Simulation summary

An O atom (bonded to 1 Ga and 2 Zn; to 2 Ga and 1 Zn without the defect; 3.73 Å from the defect) at an O vacancy (charge +2; the missing O was bonded to 2 In, 1 Ga and 1 Zn; nearest metals Ga at 2.2 Å, In at 2.3 Å, In at 2.6 Å, Zn at 3.7 Å and Zn at 3.7 Å) in underdense amorphous InGaZnO4 of density 5.53 g/cm³ was studied in r²SCAN (remark: such values missed their lab check; a learned potential made the glass; includes a lasting rearrangement of the glass), where its ¹⁷O NMR quadrupolar coupling parameter C_Q equals 4.00 MHz and its EFG tensor asymmetry equals 0.40.
An O atom (bonded to 1 In, 1 Ga and 1 Zn; 3.36 Å from the defect) at interstitial H (charge -1; as H on metal; nearest metals Zn at 1.8 Å, In at 1.8 Å, Ga at 2.6 Å, Zn at 2.9 Å and Zn at 3.0 Å) in a-In–Ga–Zn–O with cation ratio In:Ga:Zn = 1:3:2 was studied in r²SCAN (remark: such values missed their lab check; a learned potential made the glass; usually not the lowest form at this charge), where its ¹⁷O NMR quadrupolar coupling parameter C_Q equals 5.74 MHz and its EFG tensor asymmetry equals 0.47.
An O atom (bonded to 3 In and 1 Zn; 3.88 Å from the defect) at an O vacancy holding one H (charge -1; as H on metal; the missing O was bonded to 2 In and 2 Ga; nearest metals Ga at 2.0 Å, In at 2.1 Å, In at 2.2 Å, Ga at 2.2 Å and In at 3.5 Å) in a-In–Ga–Zn–O with cation ratio In:Ga:Zn = 3:2:1 was studied in HSE06 on r2SCAN geometries (remark: such values missed their lab check; a learned potential made the glass; metals trap two of the electrons, and in HSE06 such forms are almost never as stable as charge +1), where its ¹⁷O NMR quadrupolar coupling parameter C_Q equals 3.98 MHz.
Within r²SCAN, an O atom (bonded to 1 Ga and 2 Zn; 3.30 Å from the defect) at an O vacancy holding one H (charge +1; as H on metal; the missing O was bonded to 1 In, 1 Ga and 2 Zn; nearest metals Zn at 1.9 Å, Zn at 1.9 Å, In at 2.3 Å, Ga at 2.9 Å and Ga at 3.6 Å) in a-In–Ga–Zn–O with cation ratio In:Ga:Zn = 1:1:2 (remark: such values missed their lab check; a learned potential made the glass) is found to have a ¹⁷O NMR quadrupolar coupling parameter C_Q of -3.63 MHz and an EFG tensor asymmetry of 0.83.
An O atom (bonded to 3 In and 1 Ga at 1.97 to 2.26 Å) in a-In–Ga–Zn–O with cation ratio In:Ga:Zn = 10:1:1 (pristine, quenched model 3) was studied in HSE06 on r2SCAN geometries (remark: such values missed their lab check; a learned potential made the glass), where its ¹⁷O NMR quadrupolar coupling parameter C_Q equals 1.61 MHz.
Within HSE06 on r2SCAN geometries, an O atom (bonded to 4 In; 3.49 Å from the defect) at interstitial H (charge -1; as H on metal; nearest metals In at 1.8 Å, In at 2.0 Å, In at 2.9 Å, In at 3.0 Å and Ga at 3.0 Å) in a-In–Ga–Zn–O with cation ratio In:Ga:Zn = 4:1:1 (remark: such values missed their lab check; a learned potential made the glass; usually not the lowest form at this charge) is found to have a ¹⁷O NMR quadrupolar coupling parameter C_Q of -2.80 MHz.
Within LAK on r2SCAN geometries, an O atom (bonded to 3 Ga at 1.86 to 2.00 Å) in non-crystalline Ga2O3 (pristine, quenched model 4) (remark: such values missed their lab check; a learned potential made the glass) is found to have a ¹⁷O NMR quadrupolar coupling parameter C_Q of 4.86 MHz.
An O atom (bonded to 1 In and 2 Ga; 2.60 Å from the defect) at an O vacancy holding one H (charge -1; as H on metal; the missing O was bonded to 1 In, 1 Ga and 2 Zn; nearest metals Zn at 1.6 Å, In at 2.0 Å, In at 2.2 Å, Zn at 2.3 Å and Ga at 3.0 Å) in a-In–Ga–Zn–O with cation ratio In:Ga:Zn = 4:2:3 was studied in LAK on r2SCAN geometries (remark: such values missed their lab check; a learned potential made the glass; it may ionize in a larger cell; metals trap two of the electrons, and in HSE06 such forms are almost never as stable as charge +1), where its ¹⁷O NMR quadrupolar coupling parameter C_Q equals 4.77 MHz.
Within HSE06 on r2SCAN geometries, an O atom (bonded to 1 Ga and 2 Zn; 3.00 Å from the defect) at interstitial H (charge +1; as a hydroxyl; nearest metals Ga at 2.4 Å, Zn at 2.4 Å, Ga at 2.6 Å, In at 2.9 Å and Ga at 3.1 Å) in a-In–Ga–Zn–O with cation ratio In:Ga:Zn = 1:3:6 (remark: such values missed their lab check; a learned potential made the glass) is found to have a ¹⁷O NMR quadrupolar coupling parameter C_Q of 5.23 MHz.
An O atom (bonded to 1 In, 1 Ga and 2 Zn at 1.88 to 2.20 Å) in a-In–Ga–Zn–O with cation ratio In:Ga:Zn = 2:3:1 (pristine, quenched model 2) was studied in r²SCAN (remark: such values missed their lab check; a learned potential made the glass), where its ¹⁷O NMR quadrupolar coupling parameter C_Q equals -3.64 MHz and its EFG tensor asymmetry equals 0.62.
An O atom (neighbours Ga at 1.84 Å (which has 4 O), Zn at 1.98 Å (4 O), Zn at 2.05 Å (3 O), Zn at 2.08 Å (4 O); 2.99 Å from the defect) at an O vacancy holding two H (charge 0; as two H on metals; the missing O was bonded to 1 In, 1 Ga and 2 Zn; nearest metals Zn at 2.0 Å, Zn at 2.0 Å, Ga at 2.5 Å, In at 2.8 Å and Zn at 3.1 Å) in a-In–Ga–Zn–O with cation ratio In:Ga:Zn = 2:1:2 was studied in LAK on r2SCAN geometries (remark: such values missed their lab check; a learned potential made the glass; includes a lasting rearrangement of the glass; the sign means little, as η is near 1), where its ¹⁷O NMR quadrupolar coupling parameter C_Q equals 2.38 MHz and its EFG tensor asymmetry equals 0.89.
Within LAK on r2SCAN geometries, an O atom (bonded to 1 In and 2 Ga; to 2 In and 2 Ga without the defect; 3.65 Å from the defect) at interstitial H (charge -1; as a hydroxyl; nearest metals In at 2.6 Å, In at 2.6 Å, In at 2.7 Å, Ga at 2.8 Å and Ga at 2.9 Å) in In-Ga-O in the amorphous phase (In:Ga at. ratio 3:1) (remark: such values missed their lab check; a learned potential made the glass; it may ionize in a larger cell; metals trap two of the electrons, and in HSE06 such forms are almost never as stable as charge +1) is found to have a ¹⁷O NMR quadrupolar coupling parameter C_Q of 3.35 MHz.